{"formula": "monoclinic hafnium oxide", "sg": "P21/c, No. 14", "case": "Sn_Hf-N_O complex, charge 0, spin 1/2, on the O site with 3 Hf at a mean 2.08 Å, about C1 symmetry, nucleus: O with 4 Hf at 2.13 to 2.25 Å, 2.98 Å from the atom with the most spin", "xc": "DD-PBE0 on HSE06 geometries", "remark": "this charge is never the stable one", "¹⁷O isotropic hyperfine coupling constant [MHz]": -4.55, "anisotropic ¹⁷O hyperfine coupling constant b (A∥ = a + 2b) [MHz]": -2.29, "nuclear quadrupole coupling constant of ¹⁷O [MHz]": -0.69, "net spin within the atom's Voronoi cell [electrons]": 0.013}